{"formula": "WTiO4", "sg": "Pmn21", "case": "(100) surface, 5.7 Å film", "xc": "r²SCAN", "E_surf [J/m²]": 1.26}
{"formula": "(10-10)-oriented wurtzite boron phosphide surface", "case": "d_slab = 5.5 Å", "xc": "GGA-PBEsol", "E_surf [J/m²]": 1.63}
{"formula": "(110)-oriented B2 AlRu surface", "case": "d_slab = 10.5 Å", "xc": "GGA-PBE", "remark": "doubtful: it includes the strain energy of another functional's geometry", "E_surf [J/m²]": 2.20}
{"formula": "rammelsbergite (nickel diarsenide)", "sg": "Pnnm", "case": "(010) facet, d_slab = 5.8 Å", "xc": "GGA-PBEsol", "E_surf [J/m²]": 1.24}
{"formula": "(100)-oriented tetragonal indium monotelluride surface", "case": "d_slab = 12.9 Å", "xc": "GGA-PBE", "E_surf [J/m²]": 0.11}
{"formula": "(11-20)-oriented RuIrSi₄ surface", "sg": "R-3m", "case": "d_slab = 7.6 Å", "xc": "PET-OMat-S (machine-learned potential)", "E_surf [J/m²]": 1.27}
{"formula": "(11-20)-oriented Ga₂AlPAs₂ surface", "sg": "P3m1", "case": "d_slab = 4.0 Å", "xc": "PBEsol+D3", "remark": "doubtful: it includes the strain energy of another functional's geometry", "E_surf [J/m²]": 0.81}
{"formula": "(110)-oriented cubic boron arsenide surface", "case": "d_slab = 8.5 Å", "xc": "r2SCAN+D3(BJ)", "remark": "doubtful: it includes the strain energy of another functional's geometry", "E_surf [J/m²]": 1.84}
{"formula": "IrPtGeSi", "sg": "P21/m", "case": "(010) surface, 3.6 Å film", "xc": "GGA-PBEsol", "E_surf [J/m²]": 1.40}
{"formula": "NaFeAs (sodium iron arsenide)", "sg": "P4/nmm", "case": "(100) facet, d_slab = 5.9 Å", "xc": "GGA-PBEsol", "remark": "doubtful: it includes the strain energy of another functional's geometry", "E_surf [J/m²]": 1.14}
{"formula": "(001)-oriented Co₅Ni surface", "sg": "P2/m", "case": "d_slab = 6.0 Å", "xc": "GGA-PBEsol", "E_surf [J/m²]": 2.61}
{"formula": "CdZnSSe", "sg": "R3m", "case": "(11-20) surface, 12.0 Å film", "xc": "r2SCAN+D3(BJ)", "E_surf [J/m²]": 0.42}
{"formula": "(110)-oriented tetragonal silver gallium sulfide surface", "case": "d_slab = 8.2 Å", "xc": "LDA", "remark": "doubtful: it includes the strain energy of another functional's geometry", "E_surf [J/m²]": 0.55}
{"formula": "(11-20)-oriented AuAg₃ surface", "sg": "R-3m", "case": "d_slab = 8.6 Å", "xc": "LDA", "remark": "doubtful: it includes the strain energy of another functional's geometry", "E_surf [J/m²]": 1.62}
{"formula": "(111)-oriented LaIn₃ surface", "sg": "Pm-3m", "case": "d_slab = 8.2 Å", "xc": "LDA", "remark": "doubtful: it includes the strain energy of another functional's geometry", "E_surf [J/m²]": 0.92}
{"formula": "(110)-oriented monoclinic cobalt monogermanide surface", "sg": "C2/m", "case": "d_slab = 10.7 Å", "xc": "r²SCAN", "remark": "doubtful: it includes the strain energy of another functional's geometry", "E_surf [J/m²]": 1.71}
{"formula": "CdMgTe2", "sg": "P3m1", "case": "(11-20) surface, 7.0 Å film", "xc": "r²SCAN", "remark": "doubtful: it includes the strain energy of another functional's geometry", "E_surf [J/m²]": 0.32}
{"formula": "(010)-oriented AlB₂N₃ surface", "sg": "Cm", "case": "d_slab = 7.9 Å", "xc": "LDA", "E_surf [J/m²]": 1.69}
{"formula": "Be (beryllium)", "sg": "P6₃/mmc", "case": "(11-20) facet, d_slab = 13.6 Å", "experiment": "Be (hcp, P63/mmc): mean surface energy = 1 J/m²", "xc": "r²SCAN", "remark": "doubtful: it includes the strain energy of another functional's geometry", "E_surf [J/m²]": 2.16}
{"formula": "(11-20)-oriented NbMoN₂ surface", "sg": "P-6m2", "case": "d_slab = 5.8 Å", "xc": "r²SCAN", "E_surf [J/m²]": 2.43}
{"formula": "(0001)-oriented alpha-quartz silica surface", "sg": "P3₂21", "case": "d_slab = 5.5 Å", "experiment": "SiO2 (quartz, P3121): mean surface energy = 0.78 J/m² (powder)", "xc": "PBEsol+D3(BJ)", "remark": "doubtful: it includes the strain energy of another functional's geometry", "E_surf [J/m²]": 2.39}
{"formula": "(100)-oriented CoNiGeSi surface", "sg": "P2₁", "case": "d_slab = 13.5 Å", "xc": "GGA-PBE", "remark": "doubtful: it includes the strain energy of another functional's geometry", "E_surf [J/m²]": 0.73}
{"formula": "Nb2Se3", "sg": "P21/m", "case": "(010) surface, 6.9 Å film", "xc": "PET-MAD-S 1.6 (machine-learned potential)", "E_surf [J/m²]": 0.82}
{"formula": "(100)-oriented D022 titanium trialuminide surface", "case": "d_slab = 5.7 Å", "xc": "GGA-PBEsol", "E_surf [J/m²]": 1.99}